HSE06 hybrid DFT predicts that a substitutional tin impurity at the hafnium site in m-hafnia (charge +1, spin 1/2, about C1 symmetry, nucleus: O with 3 Hf at 2.04 to 2.20 Å, 2.65 Å from the atom with the most spin) has an isotropic ¹⁷O hyperfine coupling a of -14.4 MHz, an axial ¹⁷O hyperfine coupling b (A∥ = a + 2b) of -14.5 MHz, a quadrupole coupling eQVzz/h of ¹⁷O of -1.97 MHz, a field-gradient asymmetry η of 0.78, a net spin on the atom (in its Voronoi cell) of 0.084 electrons and a net s spin on the atom (in its PAW sphere) of 0.002 electrons.
PBEsol on HSE06 geometries predicts that B on Si's site next to B on Si's site in alpha-quartz SiO2 (P3221) (charge -1, spin 1/2, about C1 symmetry, nucleus: O with 1 B at 1.44 Å and 1 Si at 1.60 Å, 2.39 Å from the atom with the most spin) has an isotropic ¹⁷O hyperfine coupling a of -13.1 MHz, an axial ¹⁷O hyperfine coupling b (A∥ = a + 2b) of -10.9 MHz, a quadrupole coupling eQVzz/h of ¹⁷O of -5.80 MHz and a net spin on the atom (in its Voronoi cell) of 0.066 electrons.